First-principles data

## rutile cobalt difluoride, neutral interstitial Li atom (Li_i), under -1.6% of biaxial strain in the (001) plane, 24-atom cell, F-rich
PW91 results
remark: doubtful: it includes the strain energy of another functional's geometry
energy of formation: -1.30 eV

## AlInCu2O4 (R-3m), neutral interstitial Li atom (Li_i), 32-atom cell, from the pure elements
MACE-MPA-0 (machine-learned potential) results
energy of formation: -0.51 eV

## Nb2SSe3 (P3m1), neutral interstitial B atom (B_i), 24-atom cell, from the pure elements
LDA results
remark: doubtful: it includes the strain energy of another functional's geometry
energy of formation: 0.34 eV

## AlIn2Sc2N5 (Imm2), neutral missing Sc atom (VSc) (site 2 of 2), 30-atom cell, from the pure elements
PBE results
remark: doubtful: it includes the strain energy of another functional's geometry
energy of formation: 8.54 eV

## Co3Ti3Ge2Si (P3), neutral missing Co atom (VCo), 27-atom cell, from the pure elements
AM05 results
remark: doubtful: it includes the strain energy of another functional's geometry
energy of formation: 1.96 eV

## tetragonal diplatinum silicide, neutral missing Pt atom (VPt), 24-atom cell, Pt-rich
PBEsol results
energy of formation: 1.96 eV

## Ga5AlSb6 (P2), neutral Ga vacancy (site 3 of 3), 24-atom cell, from the pure elements
PBE results
remark: doubtful: it relaxed to a cell whose proportions differ from the given one's by over 8%
energy of formation: 2.13 eV

## NbHf2CN2 (P3m1), neutral missing C atom (VC), 24-atom cell, from the pure elements
r2SCAN results
energy of formation: 1.90 eV